Within rVV10, V3Se2 (I4/mmm) is found to have a density of states N(E) averaged over approximately E_F ± 0.4 eV of 0.824 states/eV per atom and a Γ-point frequency of the computational cell's topmost phonon branch of 348.7 cm^-1.